{"compound": "hexagonal La2O3", "space_group": "P-3m1", "system": "Hf on La's site next to Zr on La's site, charge +1, spin 1/2, about Cs symmetry, nucleus: La with 7 O at 2.39 to 2.65 Å, 4.0 Å from the atom with the most spin, mean of 2 alike", "method": "r2SCAN on HSE06 geometries", "remark": "this charge is never the stable one; the isotropic part lacks core polarization", "isotropic part of the ¹³⁹La hyperfine tensor [MHz]": 18.2, "anisotropic ¹³⁹La hyperfine coupling constant b (A∥ = a + 2b) [MHz]": 0.52}